Computed values

Formula; Case; Theory; Remark; Only stable charge state within the gap of amorphous InGaZn4O7 [e]
indium interstitial close to the amorphous Al2O3/amorphous InGaZn4O7 interface; 4.7 Å into the amorphous InGaZn4O7 from interface 2, bonded to 5 O at charge +3; HSE06; "one site in one model; shallow levels aren't counted; includes a wider rearrangement of the stack; the defect moves or rebonds away from this site"; 3
interstitial Ga near the interface of amorphous HfO2 on amorphous InGaZn4O7; 0.1 Å into the amorphous HfO2 from interface 2, bonded to 5 O at charge +3, bonded to 5 O at charge +1; HISS; "one site in one model; shallow levels aren't counted"; 3